First-principles data

a fcc Rh(100) contact on M'-GdTaO4(001) was studied in r2SCAN+rVV10 with HSE06 band edges (remark: this method failed a lab check: a barrier's change between two metals on one substrate; 4f levels left out), where its electron injection barrier equals 1.75 eV and its hole injection barrier equals 3.85 eV. monolayer MoSi2N4 on NiSi2(111) was studied in r2SCAN+rVV10 with HSE06 band edges (remark: this method failed a lab check: a barrier's change between two contacts, against spectra), where its electron injection barrier equals 0.861 eV and its hole injection barrier equals 1.52 eV. a hexagonal WB2(0001) contact on monoclinic LuNbO4(110) was studied in r2SCAN+rVV10 with HSE06 band edges (remark: this method failed a lab check: a barrier's change between two metals on one substrate), where its electron injection barrier equals 1.21 eV and its hole injection barrier equals 3.99 eV. Within r2SCAN+rVV10 with HSE06 band edges, a rhombohedral Ni3Se2(01-12) contact on orthorhombic Sc2Te3(001) (remark: this method failed a lab check: a barrier's change between two metals on one substrate) is found to have an electron injection barrier of 0.313 eV and a hole injection barrier of 0.0157 eV. C2/m NbAs2(001) on C2/c Ta2O5(100) was studied in r2SCAN+rVV10 with HSE06 band edges (remark: this method failed a lab check: a barrier's change between two metals on one substrate), where its electron injection barrier equals 0.446 eV and its hole injection barrier equals 4.24 eV. a hexagonal Zr5Al3C(10-10) contact on hexagonal InGaO3(0001) was studied in r2SCAN+rVV10 with HSE06 band edges (remark: this method failed a lab check: a barrier's change between two metals on one substrate), where its electron injection barrier equals -0.540 eV and its hole injection barrier equals 3.84 eV. Within r2SCAN+rVV10 with HSE06 band edges, I4/mcm Ta2Si(112) on C2/c Ta2O5(100) (remark: this method failed a lab check: a barrier's change between two metals on one substrate) is found to have an electron injection barrier of 0.367 eV and a hole injection barrier of 4.32 eV. the Sb(0001)–corundum-type Al2O3(01−12) interface was studied in r2SCAN+rVV10 with HSE06 band edges, where its electron injection barrier equals 4.83 eV. Within r2SCAN+rVV10 with HSE06 band edges, a hexagonal VP(10-10) contact on tetragonal Ca2ZnN2(110) (remark: this method failed a lab check: a barrier's change between two metals on one substrate) is found to have an electron injection barrier of 0.227 eV and a hole injection barrier of 1.37 eV. Within r2SCAN+rVV10 with HSE06 band edges, the Cr(110)–Y2SiO5(001) interface is found to have an electron injection barrier of 2.60 eV. the CdTe(001)–Au interface was studied in r2SCAN with HSE06 band edges (remark: this method failed a lab check: a barrier's change between two contacts on one III–V crystal; this method failed a lab check: a barrier's change between two nitrides or other such compounds on Si or Ge), where its electron injection barrier equals 0.428 eV and its hole injection barrier equals 0.815 eV. As measured, Au on CdTe has a Schottky barrier for electrons of 0.71 eV (298 K, vacuum-cleaved surface, capacitance intercept) and a Schottky barrier for holes of 0.68 eV (interface Fermi level above valence-band maximum). a L12 VIr3(100) contact on orthorhombic BaTiO3(010) was studied in r2SCAN+rVV10 with HSE06 band edges (remark: this method failed a lab check: a barrier's change between two metals on one substrate), where its electron injection barrier equals 0.164 eV and its hole injection barrier equals 3.35 eV. a TaN(10-10) [P-6m2] contact on cubic Cs2SnCl6(100) was studied in r2SCAN+rVV10 with HSE06 band edges (remark: this method failed a lab check: a barrier's change between two metals on one substrate), where its electron injection barrier equals 2.64 eV and its hole injection barrier equals 1.28 eV. a hexagonal TaB2(10-11) contact on trigonal B2O3(01-11) was studied in r2SCAN+rVV10 with HSE06 band edges (remark: this method failed a lab check: a barrier's change between two metals on one substrate), where its electron injection barrier equals 3.10 eV and its hole injection barrier equals 5.42 eV. Within r2SCAN with HSE06 band edges, the Ge(110)–NiSi2 interface is found to have an electron injection barrier of 0.478 eV and a hole injection barrier of 0.175 eV. a tetragonal MoSi2(001) contact on orthorhombic Si2N2O(110) was studied in r2SCAN+rVV10 with HSE06 band edges (remark: this method failed a lab check: a barrier's change between two metals on one substrate), where its electron injection barrier equals 3.76 eV and its hole injection barrier equals 2.89 eV.